We ran transition-state theory on rev-vdW-DF2//r2SCAN+rVV10 on the reaction NH3(g) → NH2* + H* (dissociative adsorption; NH2 goes to the Ga atom and H to the N atom) at two bonded surface atoms (bare Ga and bare N) on bare GaN (10-10) slab subjected to +1.5% in-plane strain (slab model with a 1.35 nm² lateral cell) (remark: r2SCAN+rVV10 missed its lab check on barriers) and found that its log10 k_ads→TS (k in s⁻¹) at 700 °C is 9.7, its log10 k_ads→TS (k in s⁻¹) at 900 °C is 10.3 and its log10 k_ads→TS (k in s⁻¹) at 1100 °C is 10.8.
When manganese diffusion via vacancies in molybdenum phosphide (MoP) in P-6m2, #187 (replacing phosphorus, with a phosphorus-site vacancy as its partner) is calculated with optB86b-vdW on r2SCAN geometries (remark: not checked against measurements; an upper bound; activation energies built on it missed their lab check), the migration barrier within the (001) plane is 1.81 eV, the upper limit on the migration energy for diffusion in all three dimensions is 3.51 eV and the highest transition-state energy among the impurity hops, referenced to the ground-state impurity–vacancy complex is 0.70 eV.